In5Te2Se2S (#160), phosphorus at the sulfur position, 1 in 4 / DFT (PBEsol) / substitution energy 0.50 eV
TiAg2Al (#123) / hybrid DFT (HSE06) / near-Fermi-level density of states (DOS, window half-width ≈ 0.2 eV) 0.425 states/eV per atom / spin polarisation of the electronic states near the Fermi level 2.83 % / largest on-site spin moment 1.194 μB